DFT results

Formula & Case & Theory & Remark & Average bond length for the stretching mode [angstrom] \\
\hline
SiO$_2$(101) (α-cristobalite, 4.9 single silanols/nm²) & band of the symmetric C-H stretch of CH3 bonded to Si (2 modes per cell) at the reacting site after the step O-H* + SiMe3(OEt) → O-SiMe2(OEt)* + CH4, 1.6 nm² cell & GGA-PBEsol & the product may have lower forms & 1.103 \\